First-principles data

1. monoclinic hafnium oxide [P21/c], Pd_Hf, most stable configuration of each charge state: hybrid DFT (HSE06) (remark: the supercell may bias an open shell's anisotropy; not checked against measurements) transition level above the valence band top at a hydrostatic volume change of -1.5% (-1/-2) 2.496 eV, transition level above the valence band top at a hydrostatic volume change of +1.5% (-1/-2) 2.399 eV, transition level above the valence band top at -2% biaxial strain in the (001) plane (-1/-2) 2.849 eV, transition level above the valence band top at +2% biaxial strain in the (001) plane (-1/-2) 2.188 eV, transition level above the valence band top at -1% strain under uniaxial stress along [100] (-1/-2) 2.465 eV, transition level above the valence band top at +1% strain under uniaxial stress along [100] (-1/-2) 2.433 eV
2. wurtzite aluminum nitride [P63mc], Ti_Al–Li_Al complex, most stable configuration of each charge state: hybrid DFT (HSE06) (remark: not checked against measurements) transition level above the valence band top at a hydrostatic volume change of -1.5% (-1/-2) 4.607 eV, transition level above the valence band top at a hydrostatic volume change of +1.5% (-1/-2) 4.494 eV, transition level above the valence band top at -2% biaxial strain in the (001) plane (-1/-2) 4.919 eV, transition level above the valence band top at +2% biaxial strain in the (001) plane (-1/-2) 4.171 eV, transition level above the valence band top at -1% strain under uniaxial stress along [100] in the most favourable orientation (-1/-2) 4.625 eV, transition level above the valence band top at +1% strain under uniaxial stress along [100] in the most favourable orientation (-1/-2) 4.490 eV
3. disilicon dinitride oxide [Cmc21], Zn_Si, most stable configuration of each charge state: hybrid DFT (HSE06) (remark: the supercell may bias an open shell's anisotropy; not checked against measurements) transition level above the valence band top at a hydrostatic volume change of -1.5% (-1/-2) 1.945 eV, transition level above the valence band top at a hydrostatic volume change of +1.5% (-1/-2) 1.866 eV, transition level above the valence band top at -2% biaxial strain in the (001) plane (-1/-2) 2.059 eV, transition level above the valence band top at +2% biaxial strain in the (001) plane (-1/-2) 1.819 eV, transition level above the valence band top at -1% strain under uniaxial stress along [100] (-1/-2) 1.922 eV, transition level above the valence band top at +1% strain under uniaxial stress along [100] (-1/-2) 1.884 eV
4. 4H-silicon carbide, O_i, most stable configuration of each charge state: hybrid DFT (HSE06) (remark: not checked against measurements) transition level above the valence band top at a hydrostatic volume change of -1.5% (+1/0) 0.427 eV, transition level above the valence band top at a hydrostatic volume change of +1.5% (+1/0) 0.432 eV, transition level above the valence band top at +2% biaxial strain in the (001) plane (+1/0) 0.731 eV, transition level above the valence band top at -1% strain under uniaxial stress along [100] in the most favourable orientation (+1/0) 0.366 eV, transition level above the valence band top at +1% strain under uniaxial stress along [100] in the most favourable orientation (+1/0) 0.519 eV
5. diamond (carbon), O_C–Ge_C complex, most stable configuration of each charge state: hybrid DFT (HSE06) transition level above the valence band top at a hydrostatic volume change of -1.5% (0/-1) 3.850 eV, transition level above the valence band top at a hydrostatic volume change of +1.5% (0/-1) 3.707 eV, transition level above the valence band top at -2% biaxial strain in the (001) plane in the most favourable orientation (0/-1) 4.140 eV, transition level above the valence band top at +2% biaxial strain in the (001) plane in the most favourable orientation (0/-1) 3.485 eV, transition level above the valence band top at -1% strain under uniaxial stress along [110] in the most favourable orientation (0/-1) 3.714 eV, transition level above the valence band top at +1% strain under uniaxial stress along [110] in the most favourable orientation (0/-1) 3.629 eV
6. IGZO [P2/m], N_O–N_O complex, chemically ordered cations, lowest-energy relaxed structure in each charge state: hybrid DFT (HSE06) (remark: the supercell may bias an open shell's anisotropy; its two charges lie on unlike sites or axes; not checked against measurements) transition level above the valence band top at a hydrostatic volume change of -1.5% (+1/-1) 2.178 eV, transition level above the valence band top at -2% biaxial strain in the (001) plane (+1/-1) 2.369 eV, transition level above the valence band top at -1% strain under uniaxial stress along [100] (+1/-1) 2.177 eV, transition level above the valence band top at +1% strain under uniaxial stress along [100] (+1/-1) 2.196 eV
7. beta-Si3N4 [P63/m], P on Si's site next to interstitial H, in its lowest form at each charge: hybrid DFT (HSE06) (remark: the pair may not be bound; not checked against measurements) transition level above the valence band top at a hydrostatic volume change of -1.5% (+2/0) 2.335 eV, transition level above the valence band top at a hydrostatic volume change of +1.5% (+2/0) 2.265 eV, transition level above the valence band top at -2% biaxial strain in the (001) plane (+2/0) 2.453 eV, transition level above the valence band top at +2% biaxial strain in the (001) plane (+2/0) 2.126 eV, transition level above the valence band top at -1% strain under uniaxial stress along [100] in the most favourable orientation (+2/0) 2.313 eV, transition level above the valence band top at +1% strain under uniaxial stress along [100] in the most favourable orientation (+2/0) 2.277 eV
8. zinc-blende SiGe [F-43m], Mn_Si, atomically ordered alloy, global-minimum geometry for each charge state q: hybrid DFT (HSE06) (remark: not checked against measurements) transition level above the valence band top at a hydrostatic volume change of -1.5% (0/-1) 0.394 eV, transition level above the valence band top at a hydrostatic volume change of +1.5% (0/-1) 0.385 eV, transition level above the valence band top at -2% biaxial strain in the (001) plane in the most favourable orientation (0/-1) 0.397 eV, transition level above the valence band top at +2% biaxial strain in the (001) plane in the most favourable orientation (0/-1) 0.155 eV, transition level above the valence band top at +1% strain under uniaxial stress along [110] in the most favourable orientation (0/-1) 0.372 eV
9. β-Ga2O3 [C2/m], F on O's site next to N on O's site, in its lowest form at each charge: hybrid DFT (HSE06) (remark: the supercell may bias an open shell's anisotropy; its two charges lie on unlike sites or axes; not checked against measurements) transition level above the valence band top at a hydrostatic volume change of -1.5% (+1/0) 1.823 eV, transition level above the valence band top at a hydrostatic volume change of +1.5% (+1/0) 1.801 eV, transition level above the valence band top at -2% biaxial strain in the (001) plane (+1/0) 1.812 eV, transition level above the valence band top at +2% biaxial strain in the (001) plane (+1/0) 1.743 eV, transition level above the valence band top at -1% strain under uniaxial stress along [100] (+1/0) 1.832 eV, transition level above the valence band top at +1% strain under uniaxial stress along [100] (+1/0) 1.789 eV
10. HZO [Pc], Si_Hf, atomically ordered alloy, global-minimum geometry for each charge state q: hybrid DFT (HSE06) (remark: the supercell may bias an open shell's anisotropy; not checked against measurements) transition level above the valence band top at a hydrostatic volume change of -1.5% (+1/0) 1.054 eV, transition level above the valence band top at a hydrostatic volume change of +1.5% (+1/0) 1.035 eV, transition level above the valence band top at -2% biaxial strain in the (001) plane (+1/0) 1.100 eV, transition level above the valence band top at +2% biaxial strain in the (001) plane (+1/0) 0.988 eV, transition level above the valence band top at -1% strain under uniaxial stress along [100] (+1/0) 1.048 eV, transition level above the valence band top at +1% strain under uniaxial stress along [100] (+1/0) 1.034 eV
11. c-indium oxide, H_i–F_i complex, most stable configuration of each charge state: hybrid DFT (HSE06) (remark: the supercell may bias an open shell's anisotropy; not checked against measurements) transition level above the valence band top at a hydrostatic volume change of -1.5% (+1/0) 0.298 eV, transition level above the valence band top at a hydrostatic volume change of +1.5% (+1/0) 0.325 eV, transition level above the valence band top at -2% biaxial strain in the (001) plane in the most favourable orientation (+1/0) 0.349 eV, transition level above the valence band top at +2% biaxial strain in the (001) plane in the most favourable orientation (+1/0) 0.421 eV, transition level above the valence band top at -1% strain under uniaxial stress along [110] in the most favourable orientation (+1/0) 0.313 eV, transition level above the valence band top at +1% strain under uniaxial stress along [110] in the most favourable orientation (+1/0) 0.300 eV
12. bixbyite yttrium oxide, H_i–H_i complex, most stable configuration of each charge state: hybrid DFT (HSE06) (remark: the pair may not be bound; not checked against measurements) transition level above the valence band top at a hydrostatic volume change of -1.5% (+2/0) 3.155 eV, transition level above the valence band top at a hydrostatic volume change of +1.5% (+2/0) 3.164 eV, transition level above the valence band top at -2% biaxial strain in the (001) plane in the most favourable orientation (+2/0) 3.118 eV, transition level above the valence band top at +2% biaxial strain in the (001) plane in the most favourable orientation (+2/0) 3.147 eV, transition level above the valence band top at -1% strain under uniaxial stress along [110] in the most favourable orientation (+2/0) 3.150 eV, transition level above the valence band top at +1% strain under uniaxial stress along [110] in the most favourable orientation (+2/0) 3.158 eV
13. ZB gallium arsenide, V_As–C_As complex, most stable configuration of each charge state: hybrid DFT (HSE06) transition level above the valence band top at a hydrostatic volume change of -1.5% (+2/0) 0.213 eV, transition level above the valence band top at a hydrostatic volume change of +1.5% (+2/0) 0.414 eV, transition level above the valence band top at -2% biaxial strain in the (001) plane in the most favourable orientation (+2/0) 0.023 eV, transition level above the valence band top at +2% biaxial strain in the (001) plane in the most favourable orientation (+2/0) 0.304 eV, transition level above the valence band top at -1% strain under uniaxial stress along [110] in the most favourable orientation (+2/0) 0.178 eV, transition level above the valence band top at +1% strain under uniaxial stress along [110] in the most favourable orientation (+2/0) 0.313 eV
14. zinc-blende AlAs [F-43m], As on Al's site, in its lowest form at each charge: hybrid DFT (HSE06) (remark: not checked against measurements) transition level above the valence band top at a hydrostatic volume change of -1.5% (+1/0) 1.134 eV, transition level above the valence band top at a hydrostatic volume change of +1.5% (+1/0) 1.086 eV, transition level above the valence band top at -2% biaxial strain in the (001) plane (+1/0) 1.061 eV, transition level above the valence band top at +2% biaxial strain in the (001) plane (+1/0) 0.943 eV, transition level above the valence band top at -1% strain under uniaxial stress along [110] (+1/0) 1.054 eV, transition level above the valence band top at +1% strain under uniaxial stress along [110] (+1/0) 1.068 eV
15. α-quartz SiO2 [P3221], interstitial H next to interstitial O, in its lowest form at each charge: hybrid DFT (HSE06) (remark: the supercell may bias an open shell's anisotropy; not checked against measurements) transition level above the valence band top at a hydrostatic volume change of -1.5% (+1/0) 2.268 eV, transition level above the valence band top at a hydrostatic volume change of +1.5% (+1/0) 2.195 eV, transition level above the valence band top at -2% biaxial strain in the (001) plane (+1/0) 2.354 eV, transition level above the valence band top at +2% biaxial strain in the (001) plane (+1/0) 2.082 eV, transition level above the valence band top at -1% strain under uniaxial stress along [100] in the most favourable orientation (+1/0) 2.269 eV, transition level above the valence band top at +1% strain under uniaxial stress along [100] in the most favourable orientation (+1/0) 2.193 eV
16. zircon (ZrSiO4), H_i–V_O complex, most stable configuration of each charge state: hybrid DFT (HSE06) (remark: the supercell may bias an open shell's anisotropy; not checked against measurements) transition level above the valence band top at a hydrostatic volume change of -1.5% (-1/-2) 5.667 eV, transition level above the valence band top at a hydrostatic volume change of +1.5% (-1/-2) 5.498 eV, transition level above the valence band top at -2% biaxial strain in the (001) plane (-1/-2) 5.696 eV, transition level above the valence band top at +2% biaxial strain in the (001) plane (-1/-2) 5.480 eV, transition level above the valence band top at -1% strain under uniaxial stress along [100] in the most favourable orientation (-1/-2) 5.621 eV, transition level above the valence band top at +1% strain under uniaxial stress along [100] in the most favourable orientation (-1/-2) 5.576 eV
17. wurtzite gallium nitride [P63mc], Pb_Ga, most stable configuration of each charge state: hybrid DFT (HSE06) (remark: not checked against measurements) transition level above the valence band top at a hydrostatic volume change of -1.5% (0/-1) 3.126 eV, transition level above the valence band top at a hydrostatic volume change of +1.5% (0/-1) 2.996 eV, transition level above the valence band top at -2% biaxial strain in the (001) plane (0/-1) 3.063 eV, transition level above the valence band top at +2% biaxial strain in the (001) plane (0/-1) 2.841 eV, transition level above the valence band top at -1% strain under uniaxial stress along [100] (0/-1) 3.033 eV, transition level above the valence band top at +1% strain under uniaxial stress along [100] (0/-1) 3.015 eV
18. diamond-cubic germanium [Fd-3m], Y_Ge, most stable configuration of each charge state: hybrid DFT (HSE06) transition level above the valence band top at a hydrostatic volume change of -1.5% (+1/-1) 0.049 eV, transition level above the valence band top at a hydrostatic volume change of +1.5% (+1/-1) 0.069 eV, transition level above the valence band top at -1% strain under uniaxial stress along [110] in the most favourable orientation (+1/-1) 0.008 eV, transition level above the valence band top at +1% strain under uniaxial stress along [110] in the most favourable orientation (+1/-1) 0.035 eV
19. diamond cubic silicon, Os_i, most stable configuration of each charge state: hybrid DFT (HSE06) transition level above the valence band top at a hydrostatic volume change of -1.5% (+2/+1) 0.011 eV, transition level above the valence band top at a hydrostatic volume change of +1.5% (+2/+1) 0.021 eV
20. monoclinic zirconia, Sn_Zr, most stable configuration of each charge state: hybrid DFT (HSE06) (remark: the supercell may bias an open shell's anisotropy; not checked against measurements) transition level above the valence band top at a hydrostatic volume change of -1.5% (+1/0) 0.255 eV, transition level above the valence band top at a hydrostatic volume change of +1.5% (+1/0) 0.302 eV, transition level above the valence band top at -2% biaxial strain in the (001) plane (+1/0) 0.295 eV, transition level above the valence band top at +2% biaxial strain in the (001) plane (+1/0) 0.319 eV, transition level above the valence band top at -1% strain under uniaxial stress along [100] (+1/0) 0.277 eV, transition level above the valence band top at +1% strain under uniaxial stress along [100] (+1/0) 0.274 eV
21. hexagonal lanthanum oxide, V_O–Al_La complex, most stable configuration of each charge state: hybrid DFT (HSE06) (remark: the supercell may bias an open shell's anisotropy; its two charges lie on unlike sites or axes; not checked against measurements) transition level above the valence band top at a hydrostatic volume change of -1.5% (+1/0) 4.404 eV, transition level above the valence band top at a hydrostatic volume change of +1.5% (+1/0) 4.381 eV, transition level above the valence band top at -2% biaxial strain in the (001) plane (+1/0) 4.351 eV, transition level above the valence band top at +2% biaxial strain in the (001) plane (+1/0) 4.286 eV, transition level above the valence band top at -1% strain under uniaxial stress along [100] in the most favourable orientation (+1/0) 4.375 eV, transition level above the valence band top at +1% strain under uniaxial stress along [100] in the most favourable orientation (+1/0) 4.418 eV
22. wurtzite beryllium oxide, F_O, most stable configuration of each charge state: hybrid DFT (HSE06) (remark: not checked against measurements) transition level above the valence band top at a hydrostatic volume change of -1.5% (+1/-1) 7.899 eV, transition level above the valence band top at a hydrostatic volume change of +1.5% (+1/-1) 7.753 eV, transition level above the valence band top at -2% biaxial strain in the (001) plane (+1/-1) 7.795 eV, transition level above the valence band top at +2% biaxial strain in the (001) plane (+1/-1) 7.698 eV, transition level above the valence band top at -1% strain under uniaxial stress along [100] in the most favourable orientation (+1/-1) 7.825 eV, transition level above the valence band top at +1% strain under uniaxial stress along [100] in the most favourable orientation (+1/-1) 7.798 eV
23. BN [F-43m], interstitial B, in its lowest form at each charge: hybrid DFT (HSE06) (remark: not checked against measurements) transition level above the valence band top at a hydrostatic volume change of -1.5% (+3/+1) 2.165 eV, transition level above the valence band top at a hydrostatic volume change of +1.5% (+3/+1) 2.058 eV, transition level above the valence band top at -2% biaxial strain in the (001) plane in the most favourable orientation (+3/+1) 1.875 eV, transition level above the valence band top at +2% biaxial strain in the (001) plane in the most favourable orientation (+3/+1) 1.694 eV, transition level above the valence band top at -1% strain under uniaxial stress along [110] in the most favourable orientation (+3/+1) 2.026 eV, transition level above the valence band top at +1% strain under uniaxial stress along [110] in the most favourable orientation (+3/+1) 1.996 eV
24. α-alumina [R-3c], Hf_Al, most stable configuration of each charge state: hybrid DFT (HSE06) (remark: the supercell may bias an open shell's anisotropy; not checked against measurements) transition level above the valence band top at a hydrostatic volume change of -1.5% (+1/0) 6.810 eV, transition level above the valence band top at a hydrostatic volume change of +1.5% (+1/0) 6.762 eV, transition level above the valence band top at -2% biaxial strain in the (001) plane (+1/0) 6.897 eV, transition level above the valence band top at +2% biaxial strain in the (001) plane (+1/0) 6.438 eV, transition level above the valence band top at -1% strain under uniaxial stress along [100] (+1/0) 6.785 eV, transition level above the valence band top at +1% strain under uniaxial stress along [100] (+1/0) 6.723 eV
25. periclase (magnesium oxide), V_O–V_O complex, most stable configuration of each charge state: hybrid DFT (HSE06) (remark: the pair may not be bound; the supercell may bias an open shell's anisotropy; a doubtful electronic state; not checked against measurements) transition level above the valence band top at a hydrostatic volume change of -1.5% (+2/+1) 3.253 eV, transition level above the valence band top at a hydrostatic volume change of +1.5% (+2/+1) 3.321 eV, transition level above the valence band top at -2% biaxial strain in the (001) plane in the most favourable orientation (+2/+1) 3.151 eV, transition level above the valence band top at +2% biaxial strain in the (001) plane in the most favourable orientation (+2/+1) 3.307 eV, transition level above the valence band top at -1% strain under uniaxial stress along [110] in the most favourable orientation (+2/+1) 3.236 eV, transition level above the valence band top at +1% strain under uniaxial stress along [110] in the most favourable orientation (+2/+1) 3.260 eV